Computed values

r²SCAN+rVV10 predicts that C18H12F2O6 in P21/c has a C 2p orbital occupancy per atom of 2.6, a DOS-weighted average of E − E$_{VBM}$ over occupied C 2p states of -4.96 eV, a H 1s orbital occupancy per atom of 0.7, a DOS-weighted average of E − E$_{VBM}$ over occupied H 1s states of -5.82 eV, an O 2p orbital occupancy per atom of 4.4 and a DOS-weighted average of E − E$_{VBM}$ over occupied O 2p states of -4.67 eV.
r²SCAN predicts that PbRaTeO$_{6}$ in P312 has a Pb 6s orbital occupancy per atom of 0.9, a DOS-weighted average of E − E$_{VBM}$ over occupied Pb 6s states of -6.64 eV, a Pb 6p orbital occupancy per atom of 0.9, a DOS-weighted average of E − E$_{VBM}$ over occupied Pb 6p states of -3.17 eV, a Te 5s orbital occupancy per atom of 0.7 and a DOS-weighted average of E − E$_{VBM}$ over occupied Te 5s states of -9.03 eV.
r²SCAN gives CrPm$_{6}$Si$_{2}$S$_{14}$ in P1 a Pm 5d orbital occupancy per atom of 1.8, a Cr 3d orbital occupancy per atom of 4.7, a DOS-weighted average of E − E$_{VBM}$ over occupied Cr 3d states of -2.27 eV, a Si 3p orbital occupancy per atom of 2.2, a S 3p orbital occupancy per atom of 4.7 and a DOS-weighted average of E − E$_{VBM}$ over occupied S 3p states of -3.90 eV.
r²SCAN gives Ni2S in C2/c a Ni 3d orbital occupancy per atom of 8.9, a mean energy of the filled nickel 3d states measured from the Fermi level of -2.18 eV, a S 3p orbital occupancy per atom of 4.6 and a mean energy of the filled sulfur 3p states measured from the Fermi level of -6.45 eV.
r²SCAN+rVV10 gives La$_{6}$Se$_{5}$ in C2/m a La 5d orbital occupancy per atom of 2.1, a mean energy of the filled lanthanum 5d states measured from the Fermi level of -2.74 eV, a La 4f orbital occupancy per atom of 0.2, a mean energy of the filled lanthanum 4f states measured from the Fermi level of -2.32 eV, a Se 4p orbital occupancy per atom of 4.4 and a mean energy of the filled selenium 4p states measured from the Fermi level of -4.44 eV.
r²SCAN+rVV10 predicts that CrCuFrTe$_{3}$ in P2$_{1}$/m has a Te 5p orbital occupancy per atom of 4.6 and a mean energy of the filled tellurium 5p states measured from the Fermi level of -2.50 eV.
r²SCAN gives Pd$_{2}$Ni$_{2}$TiZrHfAs$_{4}$ in Pm a Ni 3d orbital occupancy per atom of 8.9, a mean energy of the filled nickel 3d states measured from the Fermi level of -2.40 eV, a Pd 4d orbital occupancy per atom of 9.2, a mean energy of the filled palladium 4d states measured from the Fermi level of -3.77 eV, an As 4s orbital occupancy per atom of 1.5 and a mean energy of the filled arsenic 4s states measured from the Fermi level of -12.25 eV.
r²SCAN gives In$_{2}$Sr$_{3}$Ge$_{2}$ in Immm a Ge 4p orbital occupancy per atom of 3.7 and a mean energy of the filled germanium 4p states measured from the Fermi level of -1.89 eV.